Formula  Symmetry  Functional  Remark  Maximum zone-center phonon frequency (no LO-TO splitting) [cm-1]
K3Nb3W2O15  Cmm2  r2SCAN  without LO-TO splitting  946
Rb2Sr2W3O12  C2  r2SCAN  without LO-TO splitting  945
LiBeP  P4/nmm  r2SCAN  without LO-TO splitting  632
Sr7Cl2F12  P-6  r2SCAN  without LO-TO splitting  379